DFT results

Q: What does r2SCAN+rVV10 with HSE06 band edges give for Sb replacing Sn (Sb_Sn) in Sn2BeMgAs4 in I-4, #82 (2b (0, 0, 0.5))?
A: The number of unpaired electrons per defect of charge +1 is 0.00 and the number of unpaired electrons per defect of charge 0 is 1.

Task: estimate the r2SCAN+rVV10 result for the (100) surface of Mg2Sn2AsP3 in C2 (ending in half a plane of P over MgSn).
Answer: outward shift δz of outer P atoms with respect to mid-slab 0.06 angstrom

Task: estimate the HSE result for C replacing O (C_O) in Co2CaO4 in Pnma, #62 (on the 4c site with fractional coordinates (0.3, 0.25, 0.85)) (remark: further charges may be stable).
Answer: acceptor level (0/-) above Ev 2.33 eV and acceptor level (0/-) below Ec 1.23 eV

Task: estimate the r²SCAN result for the (100) surface of Ag2S2O7 in P-1 (ending in O over O, O and 2 Ag).
Answer: filled surface-state level above Ev 0.37 eV and mean tensile surface stress (τ11 + τ22)/2 0.2 N/m

Task: estimate the HSE result for an As-site vacancy (V_As) in ZnSiAsP in Cc, #9.
Answer: donor level (+/0) above Ev 0.70 eV, donor level (+/0) below Ec 1.11 eV, acceptor level (0/-) above Ev 1.12 eV and acceptor level (0/-) below Ec 0.69 eV

Q: What does r2SCAN+rVV10 with HSE06 band edges give for N replacing Te (N_Te) in Y2TeSe2 in Immm, #71 (remark: further charges may be stable)?
A: The number of unpaired electrons per defect of charge 0 is 1 and the number of unpaired electrons per defect of charge -1 is 0.00.

Task: estimate the r²SCAN result for a neutral Ni-site vacancy (V_Ni) in Ni4Y3B4C3 in I4/mmm, #139 (Ni-rich regime).
Answer: formation enthalpy 2.1 eV

Q: What does HSE give for antisite Ga on the P sublattice (Ga_P) in Ga2Ca3P4 in C2/c, #15 (8f (0.11, 0.33, 0.48))?
A: The double acceptor level (-/2-) above Ev is 1.18 eV and the double acceptor level (-/2-) below Ec is 0.50 eV.

Task: estimate the r²SCAN result for the (001) surface of NbSr2Li3N4 in Pnnm, #58 (top layer 2 Li (out of Li2SrN2), then SrN2 (out of Li2SrN2) and Li2Sr2Nb2N4, from the bulk band edges).
Answer: ionization potential (IP) 3.0 eV

Task: estimate the HSE result for the (011) surface of MgCo2P2O8 in P21/c, #14 (top layer O, then Co, O, P and O, from the bulk band edges).
Answer: ionization potential (IP) 7.9 eV

Q: What does HSE give for the (211) surface of Mn2Er2O7 in Fd-3m, #227 (top layer half a layer of ErMn, then 2 O, from the bulk band edges) (remark: 4f levels left out)?
A: The ionization potential (IP) is 6.8 eV.

Task: estimate the r2SCAN+rVV10 result for the (010) surface of BiSr3P in Pnma, #62 (top layer half a layer of SrBi, then Sr, from the bulk band edges).
Answer: ionization potential (IP) 3.8 eV

Task: estimate the r2SCAN+rVV10 result for the (10-1) surface of TlBi2Cl7 in P-1 (ending in Cl over Cl and 3 Cl).
Answer: depth of empty surface states below the conduction band minimum 0.15 eV and mean tensile surface stress (τ11 + τ22)/2 0.2 N/m

Q: What does r2SCAN+rVV10 give for the (31-2) surface of Sc5Se8 in C2/m, #12 (top layer Se, then Se and Sc)?
A: The surface formation energy is 0.6 J/m2.

Task: estimate the HSE result for a K-site vacancy (V_K) in K4GeSe4 in P-43n, #218 (8e site (0.15, 0.15, 0.15)) (remark: further charges may be stable).
Answer: acceptor level (0/-) above Ev 0.62 eV and acceptor level (0/-) below Ec 2.61 eV

Task: estimate the r2SCAN with HSE06 band edges result for La replacing Sr (La_Sr) in Be2SrN2 in I4/mcm, #140 (at the defect's most favorable μ limit).
Answer: formation energy for EF in the middle of the band gap -1.14 eV

Q: What does HSE give for the (31-1) surface of Al2(SO4)(OH)3Cl·6H2O in C2/c, #15 (top layer H (out of O2H3), then 2 H, half a layer of O, H, O2H2 (out of O2H3) and OH, from the bulk band edges)?
A: The ionization potential (IP) is 8.5 eV.

Task: estimate the r²SCAN result for the (111) surface of MgSc3O in Pm-3m, #221 (top layer Sc3Mg, then O and, on the other side, top layer O, then Sc3Mg).
Answer: surface energy γ̄ (mean of top and bottom surfaces) 1.35 J/m2 and tensile surface stress averaged over both faces and all in-plane directions -0.1 N/m

Task: estimate the r2SCAN with HSE06 band edges result for PdP2 in C2/c.
Answer: Fermi-level limit for hole doping measured upward from the top of the valence band -1.15 eV and depth of the n-type pinning level below EC -1.01 eV

Task: estimate the r²SCAN result for the (001) surface of PdScY in Pnma, #62 (top layer Y, then Pd).
Answer: surface formation energy 1.2 J/m2

Task: estimate the r2SCAN with HSE06 band edges result for N replacing O (N_O) in ScEr3K4O8 in R-3m, #166 (Wyckoff position 18h (0.16, 0.84, 0.56)).
Answer: FWHM at 300 K of the luminescence from electron capture by a centre of charge 0 0.65 eV

Q: What does r2SCAN with HSE06 band edges give for a Mg-site vacancy (V_Mg) in periclase (MgO) (remark: further charges may be stable)?
A: The E_ZPL (electron capture, initial charge -1) is 4.55 eV, the relaxation energy for electron capture in charge state -1 is 1.25 eV, the mean phonon energy Eph for capture of an electron by the -1 charge state is 66 meV, the lower-bound estimate of the Huang–Rhys parameter S for electron trapping in charge state -1 is 18.8, the classical nonradiative multiphonon (NMP) barrier for electron capture in charge state -1 is 2.19 eV and the Eem (radiative e⁻ capture, initial charge -1) is 3.30 eV.

Q: What does HSE give for the (010) surface of Ta2O5 in Pmmn, #59 (top layer O, then TaO, from the bulk band edges)?
A: The ionization potential (IP) is 7.9 eV.

Q: What does r²SCAN give for the (20-1) surface of Al2Sr3Ge4 in C2/m, #12 (top layer half a layer of Sr, then Sr and, on the other side, top layer half a layer of Sr, then Ge)?
A: The surface energy γ̄ (mean of top and bottom surfaces) is 0.85 J/m2 and the tensile surface stress averaged over both faces and all in-plane directions is 0.2 N/m.

Q: What does r²SCAN give for the (110) surface of LiAsO3 in C2/c, #15 (top layer O (out of AsO2), then AsO (out of AsO2) and O, from the bulk band edges)?
A: The electron affinity is 6.0 eV.

Q: What does r2SCAN+U give for NiZnP4O12 in C2/c, #15?
A: The magnetization M is 0.0 μB/atom.

Q: What does HSE give for Ni on Zr's site in La4Zr3O12 in P1 (site 1a at 0.84 0.7 0.46)?
A: The triple acceptor level (2-/3-) above Ev is 4.21 eV, the triple acceptor level (2-/3-) below Ec is 1.27 eV, the transition level (3-/4-) above Ev is 5.21 eV and the transition level (3-/4-) below Ec is 0.26 eV.

Task: estimate the r²SCAN result for a randomly mixed alloy of HfxNb1−xO2 (x = 0.875) in P21/c, #14.
Answer: average nearest-neighbor distance d(Hf–O) 2.14 angstrom and average nearest-neighbor distance d(Nb–O) 2.13 angstrom

Task: estimate the HSE result for a Li self-interstitial (Li_i) in WLi4O5 in P-1, #2 (remark: further charges may be stable).
Answer: donor level (+/0) above Ev 4.28 eV and donor level (+/0) below Ec 0.78 eV

Q: What does r2SCAN with HSE06 band edges give for an In-site vacancy (V_In) in GaIn3N4 in Cm, #8 (2a site at (0, 0, 0)) (remark: further charges may be stable)?
A: The number of unpaired electrons per defect of charge +3 is 0.00, the number of unpaired electrons per defect of charge +2 is 1 and the number of unpaired electrons per defect of charge +1 is 0.00.

Task: estimate the r2SCAN with HSE06 band edges result for La on Ga's site in NaLaGa4S8 in Fddd (site 32h at 0.09 0.3 0.25).
Answer: number of unpaired electrons per defect of charge +1 1 and number of unpaired electrons per defect of charge 0 0.00

Q: What does r2SCAN with HSE06 band edges give for a Ge self-interstitial (Ge_i) in β-NaFeO2-type ZnGeN2 (Δμ from equilibrium with the host's decomposition products) (remark: further charges may be stable)?
A: The energy of formation for net charge -2 with the electron chemical potential at the VBM is 15.34 eV.